Calculated properties

[ωB97M-V/SMD//B3LYP-D4 with 12 explicit outer waters and a learned potential's vibrations] aqueous conversion of [Sc(H2PO4)2(H2O)4]⁺ (octahedral, singlet, ligand bound by 2 phosphoryl O, protonated at phosphoryl O ×4) to [Sc(H2PO4)2(H2O)6]⁺ (dodecahedral, singlet, ligand bound by 2 phosphoryl O, protonated at phosphoryl O ×4), balanced by liquid water; ligand, in any protonation state: phosphate (remark: not checked against measurements; unsure by about 10 kJ/mol): Gibbs energy change under standard-state conditions at 25 °C = 20.0 kJ mol⁻¹
[r2SCAN-D4/SMD//B3LYP-D4 with no outer waters] aqueous conversion of [Hf(C5H7O2)2(OH)2(H2O)] (pentagonal bipyramidal, singlet, ligand bound by 4 carbonyl O) to [Hf(C5H7O2)2(OH)2] (octahedral, singlet, ligand bound by 4 carbonyl O), balanced by liquid water; ligand, in any protonation state: acetylacetonate (remark: not checked against measurements): Gibbs energy change under standard-state conditions at 25 °C = -15.2 kJ mol⁻¹
[r2SCAN-D4/SMD//B3LYP-D4 with no outer waters] the aqueous conversion of [WO(C3H2O4)(OH)(H2O)2] (distorted octahedral, doublet, ligand bound by 2 carboxyl O) to [WO(C3H2O4)(OH)(H2O)] (trigonal bipyramidal, doublet, ligand bound by 2 carboxyl O), balanced by liquid water; ligand, in any protonation state: malonate (remark: not checked against measurements): Gibbs energy change under standard-state conditions at 25 °C = 17.4 kJ mol⁻¹
[LC-ωPBE-D3(BJ)/SMD//B3LYP-D4 with no outer waters] the aqueous conversion of [Mg(C6H5O7)(OH)(H2O)2]²⁻ (octahedral, singlet, ligand bound by 1 alcohol OH and 2 carboxyl O, protonated at coordinated alcohol O) to [Mg(C6H5O7)(OH)(H2O)3]²⁻ (octahedral, singlet, ligand bound by 1 alcohol OH and 1 carboxyl O, protonated at coordinated alcohol O), balanced by liquid water; ligand, in any protonation state: citrate (remark: not checked against measurements): Gibbs energy change under standard-state conditions at 25 °C = 28.3 kJ mol⁻¹
[ωB97M-V/SMD//B3LYP-D4 with no outer waters] aqueous conversion of [Ce(C4H5O6)(H2O)6]²⁺ (square antiprismatic, doublet, ligand bound by 1 alcohol OH and 1 carboxyl O, protonated at alcohol O, carboxyl O and coordinated alcohol O) to [Ce(C4H5O6)(H2O)8]²⁺ (tricapped trigonal prismatic, doublet, ligand bound by 1 carboxyl O, protonated at alcohol O ×2 and carboxyl O), balanced by liquid water; ligand, in any protonation state: L-tartrate (remark: not checked against measurements): Gibbs energy change under standard-state conditions at 25 °C = 9.8 kJ mol⁻¹
[LC-ωPBE-D3(BJ)/SMD//B3LYP-D4 with no outer waters] aqueous conversion of [Ce(C2H4NO2)2(OH)(H2O)3] (dodecahedral, doublet, ligand bound by 2 amine N and 2 carboxyl O) to [Ce(C2H4NO2)2(OH)(H2O)2] (pentagonal bipyramidal, doublet, ligand bound by 2 amine N and 2 carboxyl O), balanced by liquid water; ligand, in any protonation state: glycinate (remark: not checked against measurements): Gibbs energy change under standard-state conditions at 25 °C = -10.6 kJ mol⁻¹
[LC-ωPBE-D3(BJ)/SMD//B3LYP-D4 with no outer waters] aqueous conversion of [Sn(C10H12N2O8)(H2O)2] (square antiprismatic, singlet, ligand bound by 2 amine N and 4 carboxyl O) to [Sn(C10H12N2O8)(H2O)] (pentagonal bipyramidal, singlet, ligand bound by 2 amine N and 4 carboxyl O), balanced by liquid water; ligand, in any protonation state: ethylenediaminetetraacetate (remark: not checked against measurements): Gibbs energy change under standard-state conditions at 25 °C = -28.3 kJ mol⁻¹
[PBE0-D3(BJ)/SMD//B3LYP-D4 with no outer waters] aqueous conversion of [Ba(C6H5O7)(H2O)5]⁻ (distorted dodecahedral, singlet, ligand bound by 1 alcohol OH and 2 carboxyl O, protonated at coordinated alcohol O) to [Ba(C6H5O7)(H2O)6]⁻ (capped square antiprismatic, singlet, ligand bound by 3 carboxyl O, protonated at alcohol O), balanced by liquid water; ligand, in any protonation state: citrate (remark: not checked against measurements): Gibbs energy change under standard-state conditions at 25 °C = 32.9 kJ mol⁻¹
[ωB97M-V/SMD//B3LYP-D4 with no outer waters] aqueous conversion of [RuO2(H2PO4)(OH)(H2O)] (trigonal bipyramidal, singlet, ligand bound by 1 phosphoryl O, protonated at phosphoryl O ×2) to [RuO(HPO4)(OH)2] (square pyramidal, singlet, ligand bound by 2 phosphoryl O, protonated at phosphoryl O), balanced by liquid water; ligand, in any protonation state: phosphate (remark: not checked against measurements; a closed shell was kept, though an open one is lower): Gibbs energy change under standard-state conditions at 25 °C = 4.9 kJ mol⁻¹
[PBE0-D3(BJ)/SMD//B3LYP-D4 with no outer waters] aqueous conversion of [Fe(C3H2O4)3]³⁻ (octahedral, sextet, ligand bound by 6 carboxyl O) to [Fe(C3H2O4)3(H2O)]³⁻ (octahedral, sextet, ligand bound by 5 carboxyl O), balanced by liquid water; ligand, in any protonation state: malonate (remark: not checked against measurements): Gibbs energy change under standard-state conditions at 25 °C = 29.5 kJ mol⁻¹
[PBE0-D3(BJ)/SMD//B3LYP-D4 with no outer waters] aqueous conversion of [Zr(C9H6NO)(OH)(H2O)4]²⁺ (distorted pentagonal bipyramidal, singlet, ligand bound by 1 phenolic O and 1 ring N) to [Zr(C9H7NO)(OH)2(H2O)4]²⁺ (pentagonal bipyramidal, singlet, ligand bound by 1 phenolic O, protonated at ring N), balanced by liquid water; ligand, in any protonation state: 8-hydroxyquinolinate (remark: not checked against measurements): Gibbs energy change under standard-state conditions at 25 °C = 8.7 kJ mol⁻¹
[r2SCAN-D4/SMD//B3LYP-D4 with no outer waters] aqueous conversion of [As(C3H2O4)(OH)2]⁻ (seesaw, singlet, ligand bound by 2 carboxyl O) to [As(C3H2O4)(OH)2]⁻ (trigonal pyramidal, singlet, ligand bound by 1 carboxyl O), ligand, in any protonation state: malonate (remark: not checked against measurements): Gibbs energy change under standard-state conditions at 25 °C = 8.0 kJ mol⁻¹
[PBE0-D3(BJ)/SMD//B3LYP-D4 with no outer waters] aqueous conversion of [MoO2(C4H4O5)(OH)(H2O)]⁻ (distorted octahedral, singlet, ligand bound by 1 alcohol O and 1 carboxyl O, protonated at carboxyl O) to [MoO2(C4H4O5)(OH)]⁻ (octahedral, singlet, ligand bound by 1 alcohol O and 2 carboxyl O, protonated at carboxyl O), balanced by liquid water; ligand, in any protonation state: L-malate (remark: not checked against measurements): Gibbs energy change under standard-state conditions at 25 °C = -9.1 kJ mol⁻¹
[PBE0-D3(BJ)/SMD//B3LYP-D4 with no outer waters] the aqueous conversion of [Sb(C2H4NO2)2(OH)(H2O)] (distorted pentagonal pyramidal, singlet, ligand bound by 2 amine N and 2 carboxyl O) to [Sb(C2H4NO2)2(OH)] (square pyramidal, singlet, ligand bound by 2 amine N and 2 carboxyl O), balanced by liquid water; ligand, in any protonation state: glycinate (remark: not checked against measurements): Gibbs energy change under standard-state conditions at 25 °C = -7.9 kJ mol⁻¹
[r2SCAN-D4/SMD//B3LYP-D4 with no outer waters] aqueous conversion of [Ca(C2H5O7P2)(H2O)6]⁻ (distorted capped trigonal prismatic, singlet, ligand bound by 1 phosphoryl O, protonated at alcohol O and phosphoryl O) to [Ca(C2H5O7P2)(H2O)4]⁻ (octahedral, singlet, ligand bound by 2 phosphoryl O, protonated at alcohol O and phosphoryl O), balanced by liquid water; ligand, in any protonation state: 1-hydroxyethane-1,1-diphosphonate (remark: not checked against measurements): Gibbs energy change under standard-state conditions at 25 °C = -15.0 kJ mol⁻¹
[r2SCAN-D4/SMD//B3LYP-D4 with no outer waters] aqueous conversion of [TaOF2(OH)2(H2O)]⁻ (distorted octahedral, singlet) to [TaOF2(OH)2]⁻ (square pyramidal, singlet), atom balance closed with H2O(liq) (remark: not checked against measurements): Gibbs energy change under standard-state conditions at 25 °C = 7.9 kJ mol⁻¹
[r2SCAN-D4/SMD//B3LYP-D4 with no outer waters] the aqueous conversion of [Co(C2H7NO)2(H2O)2]³⁺ (octahedral, singlet, ligand bound by 2 alcohol OH and 2 amine N, protonated at coordinated alcohol O ×2) to [Co(C2H7NO)2(H2O)4]³⁺ (octahedral, singlet, ligand bound by 2 amine N, protonated at alcohol O ×2), balanced by liquid water; ligand, in any protonation state: ethanolamine (remark: not checked against measurements): Gibbs energy change under standard-state conditions at 25 °C = 31.4 kJ mol⁻¹